Calculated properties

* trigonal Ga2TeSe [P-3m1, no. 164], pressurized to 4 GPa: HSE06+D3 change in volume -11.17 %
* orthorhombic Pb3ZnSSe3 [Amm2, no. 38], pressurized to 0.5 GPa: GW (G0W0 from HSE06) computed band gap 0.99 eV
* monoclinic Mg4CdZnS6 [P2/m, no. 10]: optB86b-vdW hole mass (harmonic mean over directions) 0.774 m_e
* rhombohedral Sc4RhCo2Hg [R-3m, no. 166], (0001) plane strained biaxially by +2.4%: r²SCAN net magnetic moment 0.28 μB per atom